Calculated properties

PBE0-D3(BJ)//ωB97X-D3(BJ) gives the gas-phase reaction MoO2Br2 + Si(NH2)(OSiH3)3 → MoO2(NHSi(OSiH3)3)Br + HBr (second reactant: a molecular model of an amino group on oxide; surface modeled: silicon oxynitride) (remark: not checked against measurements; another of the model's groups binds in the highest saddle, which may lie too low) an activation enthalpy at 298 K (from separated reactants, singlet path) of 31.4 kJ/mol.
PW6B95-D3(BJ)//ωB97X-D3(BJ) gives the addition reaction MoO2Br2 + CH4 → Mo(CH3O)(OH)Br2 in the gas phase (remark: not checked against measurements) an activation enthalpy at 298 K (from separated reactants, singlet path) of 325.8 kJ/mol.
CCSD(T)//ωB97X-D3(BJ) predicts that the gas-phase protolysis InCl3 + HI → InCl2I + HCl (remark: the same calculation in ωB97M-V missed its lab check on activation energies; its basis overbinds saddles with such heavy atoms, so the barrier is probably too low) has an activation enthalpy at 298 K (from separated reactants, singlet path) of -19.6 kJ/mol.
PBE0-D3(BJ)//ωB97X-D3(BJ) gives the homogeneous gas reaction RhCl3 + H → RhCl2 + HCl (abstraction by H) (remark: the same calculation in ωB97M-V missed its lab check on activation energies; a ground state's spin is unsure) an activation enthalpy at 298 K (from separated reactants, quartet path) of -175.7 kJ/mol.
ωB97M-V//PBE0-D3(BJ) gives the gas-phase reaction SiMe4 + H2S → SiMe3(SH) + CH4 (remark: not checked against measurements; the barrier from the reactants' complex may be much higher) an activation enthalpy at 298 K (one step, from separated reactants) of 216.6 kJ/mol, a Gibbs energy of activation at 298 K and 1 bar (one step, from separated reactants) of 257 kJ/mol, a Gibbs energy of activation at 500 K and 1 bar (one step, from separated reactants) of 286 kJ/mol and a Gibbs energy of activation at 700 K and 1 bar (one step, from separated reactants) of 313 kJ/mol.
r²SCAN-D4//PBE0-D3(BJ) predicts that the gas-phase reaction Mo(NEt2)6 + NH3 → Mo(NH2)(NEt2)5 + HNEt2 (remark: not checked against measurements; a species has a lower, rearranged form; the barrier from the reactants' complex may be much higher) has an activation enthalpy at 298 K (one step, from separated reactants) of 278.7 kJ/mol.
PBE0-D3(BJ)//ωB97X-D3(BJ) gives the oxidative addition Co(CH2CHCH2)(CO)2(g) + SiH2Cl2(g) → Co(CH2CHCH2)(SiH2Cl)Cl(CO)2(g) (remark: the same calculation in ωB97M-V missed its lab check on activation energies) an activation enthalpy at 298 K (from separated reactants, singlet path) of 47.7 kJ/mol.
ωB97M-V//PBE0-D3(BJ) gives the gas-phase reaction Si(nPr)(OMe)3 + NH3 → Si(nPr)(NH2)(OMe)2 + MeOH (remark: not checked against measurements; the barrier from the reactants' complex may be much higher) an activation enthalpy at 298 K (one step, from separated reactants) of 119.9 kJ/mol, a Gibbs energy of activation at 298 K and 1 bar (one step, from separated reactants) of 172 kJ/mol, a Gibbs energy of activation at 500 K and 1 bar (one step, from separated reactants) of 206 kJ/mol and a Gibbs energy of activation at 700 K and 1 bar (one step, from separated reactants) of 238 kJ/mol.
PBE0-D3(BJ)//ωB97X-D3(BJ) predicts that the gas-phase protolysis Rh(Me-amd)(CO)2 + HCOOH → Rh(HCOO)(CO)2 + HMe-amd (HMe-amd: N,N'-dimethylacetamidine, Me-amd: N,N'-dimethylacetamidinate) (remark: the same calculation in ωB97M-V missed its lab check on activation energies; the saddle lies below the separated products) has an activation enthalpy at 298 K (from separated reactants, singlet path) of -1.0 kJ/mol.
CCSD(T)//ωB97X-D3(BJ) predicts that the gas-phase oxidative addition IrCp(CO) + NH3 → IrH(NH2)Cp(CO) (remark: the same calculation in ωB97M-V missed its lab check on activation energies; strong spin-orbit coupling is left out; its basis overbinds saddles with such heavy atoms, so the barrier is probably too low) has an activation enthalpy at 298 K (from separated reactants, singlet path) of -63.0 kJ/mol.
ωB97M-V//PBE0-D3(BJ) predicts that the gas-phase reaction Ta(NtBu)(NEt2)3 → Ta(NtBu)(NHEt)(NEt2)2 + C2H4 (remark: not checked against measurements) has an activation enthalpy at 298 K (one step) of 277.7 kJ/mol, a Gibbs energy of activation at 298 K and 1 bar (one step) of 278 kJ/mol, a Gibbs energy of activation at 500 K and 1 bar (one step) of 278 kJ/mol and a Gibbs energy of activation at 700 K and 1 bar (one step) of 278 kJ/mol.
ωB97M-V//PBE0-D3(BJ) gives the gas-phase reaction In(NMe2)3 → InH(NMe2)2 + MeN=CH2 (remark: not checked against measurements) an activation enthalpy at 298 K (one step) of 161.2 kJ/mol, a Gibbs energy of activation at 298 K and 1 bar (one step) of 163 kJ/mol, a Gibbs energy of activation at 500 K and 1 bar (one step) of 163 kJ/mol and a Gibbs energy of activation at 700 K and 1 bar (one step) of 163 kJ/mol.
PBE0-D3(BJ)//ωB97X-D3(BJ) predicts that the gas-phase abstraction MoOCl3 + CH3 → MoOCl2 + CH3Cl (remark: the same calculation in ωB97M-V missed its lab check on activation energies) has an activation enthalpy at 298 K (from separated reactants, triplet path) of 14.5 kJ/mol.
ωB97M-V//PBE0-D3(BJ) predicts that the gas-phase reaction SiH3OCH(CH2N(CH3)2)(CH3) → CH3N(CH3)CH2C(CH3)O + SiH4 (remark: this method missed its lab check on main-group barriers) has an activation enthalpy at 298 K (one step) of 253.9 kJ/mol.
ωB97M-V//ωB97X-D3(BJ) predicts that the gas-phase formation of GeCl3SiH3 and SiH3Cl from GeCl4 and Si2H6 by silylation (remark: not checked against measurements) has an activation enthalpy at 298 K (from separated reactants, singlet path) of 219.0 kJ/mol.
PBE0-D3(BJ)//ωB97X-D3(BJ) predicts that the gas-phase ligand exchange MoH2Cp2 + AlCl3 → MoHCp2Cl + AlHCl2 (remark: not checked against measurements; the saddle lies below the separated products) has an activation enthalpy at 298 K (from separated reactants, singlet path) of 18.5 kJ/mol.
r²SCAN-D4//PBE0-D3(BJ) predicts that the gas-phase reaction SbH2(NEtMe) → SbH + HNEtMe (remark: not checked against measurements; the products need a change of spin) has an activation enthalpy at 298 K (one step) of 149.8 kJ/mol.
ωB97M-V//ωB97X-D3(BJ) predicts that the gas-phase reaction Hf(CH3)2Cp2 + cyclo[OSiH2OSiH2] → Hf(OSiH2OSiH2(cyclo[CHCHCHCHCH]))(CH3)2Cp (second reactant: a molecular model of a siloxane ring of two Si; surface modeled: silica) (remark: not checked against measurements) has an activation enthalpy at 298 K (from separated reactants, singlet path) of 66.7 kJ/mol.
CCSD(T)//PBE0-D3(BJ) predicts that the gas-phase reaction AsH2(NCO) → AsH + HNCO (remark: not checked against measurements; the products need a change of spin) has an activation enthalpy at 298 K (one step) of 215.6 kJ/mol.
PW6B95-D3(BJ)//ωB97X-D3(BJ) predicts that the gas-phase reaction MoO2Br2 + SiCl(OSiH3)3 → MoO(OSi(OSiH3)3)Br2Cl (second reactant: a molecular model of a chloride; surface modeled: silica) (remark: not checked against measurements; another of the model's groups binds in the highest saddle, which may lie too low) has an activation enthalpy at 298 K (from separated reactants, singlet path) of 53.8 kJ/mol.
PW6B95-D3(BJ)//ωB97X-D3(BJ) predicts that the reaction CpNi(C3H5)(g) + Si2H6(g) → CpNiH(g) + CH2CHCH2SiH2SiH3(g) (remark: not checked against measurements; the saddle lies below the separated products) has an activation enthalpy at 298 K (from separated reactants, triplet path) of 92.1 kJ/mol.
ωB97M-V//PBE0-D3(BJ) gives the gas-phase reaction SiCl3(NHEt) → SiCl3(NH2) + C2H4 (remark: not checked against measurements) an activation enthalpy at 298 K (one step) of 308.5 kJ/mol, a Gibbs energy of activation at 298 K and 1 bar (one step) of 309 kJ/mol, a Gibbs energy of activation at 500 K and 1 bar (one step) of 309 kJ/mol and a Gibbs energy of activation at 700 K and 1 bar (one step) of 308 kJ/mol.
ωB97M-V//PBE0-D3(BJ) gives the gas-phase reaction Ga(Me-amd) + H2O → Ga(OH) + HMe-amd (Me-amd: N,N'-dimethylacetamidinato) (remark: not checked against measurements; the saddle lies below the separated products; the reactants first form a complex; the barrier from the reactants' complex may be much higher) an activation enthalpy at 298 K (one step, from separated reactants) of -21.5 kJ/mol, a Gibbs energy of activation at 298 K and 1 bar (one step, from separated reactants) of 28 kJ/mol, a Gibbs energy of activation at 500 K and 1 bar (one step, from separated reactants) of 61 kJ/mol and a Gibbs energy of activation at 700 K and 1 bar (one step, from separated reactants) of 93 kJ/mol.
ωB97M(2)//PBE0-D3(BJ) predicts that the gas-phase reaction GeH3(NEtMe) → GeH2 + HNEtMe (remark: not checked against measurements) has an activation enthalpy at 298 K (one step) of 218.3 kJ/mol.